First-principles data

1. gas-phase reaction BMe2(dmp) → BMe2 + dmp, dmp: 3-dimethylaminopropyl: CCSD(T)//PBE0-D3(BJ) (remark: not checked against measurements) ΔH_diss(298 K) of the bond 492.7 kJ/mol